Calculated properties

## Cr3Si on Ge(111)
DFT-r2SCAN results
interface energy: 1.87 J/m²